tetragonal Sc3Co2Zn in P4/mmm, tetragonal was studied in r2SCAN meta-GGA, where its net magnetic moment μ equals 0.0 μB/atom.